Computed values

[B3LYP-D3(BJ) saddle energies with OrbMol vibrations in transition-state theory and a hole-coating simulation] (t-C4H9)2Si(OCH3)2 (T = 280 °C): log₁₀ of the saturation dose for coating the hole, in Pa·s = 12.4, decimal logarithm of the fractional coverage on the more slowly coated surface = -4.13
[B3LYP-D3(BJ) saddle energies with OrbMol vibrations in transition-state theory and a hole-coating simulation] GeH2Me(NMe2), 100 °C: log₁₀ of the saturation dose for coating the hole, in Pa·s = 2.42